Calculated properties

We ran DFT-r2SCAN on a (11-20) slab of Na₂O₂ [P-62m] and found that its surface energy is 0.63 J/m².
When a (01-11) slab of Al₅CoTe₃O₁₈ [P321] (spin polarization neglected) is calculated with DFT-r2SCAN (remark: may be polar), the surface energy is 1.67 J/m².
We ran r2SCAN+rVV10 on the (010) surface of Ba6Ag2Zn [Fmmm] and found that its surface energy is 0.38 J/m².
When the (102) surface of HgGeS [P21/m] is calculated with r2SCAN+rVV10, the surface energy is 0.26 J/m².
When a (11-20) slab of Bi₂SF₄ [R3m] is calculated with r2SCAN+rVV10, the surface energy is 0.57 J/m².
We ran DFT-r2SCAN on a (100) slab of ZnTl₂SiSe₄ [I-42m] and found that its surface energy is 0.20 J/m².
We ran DFT-r2SCAN on a (100) slab of Ga₄PbS₄ [Pa-3] and found that its surface energy is 0.56 J/m².
We ran r2SCAN+rVV10 on the (101) surface of AgSn2Sb3 [Cc] and found that its surface energy is 0.56 J/m².
We ran DFT-r2SCAN on a (21-30) slab of Ti₆Si₂B [P-62m] and found that its surface energy is 2.52 J/m².
When a (10-10) slab of Ta₇GdO₁₉ [P-6c2] is calculated with DFT-r2SCAN, the surface energy is 1.21 J/m².
We ran r2SCAN+rVV10 on a (101) slab of V₃ScO₉ [C2/c] and found that its surface energy is 0.94 J/m².
We ran DFT-r2SCAN on the (011) surface of Li2Ti3Pd2AgIn3 [Imm2] (remark: may be polar) and found that its surface energy is 1.21 J/m².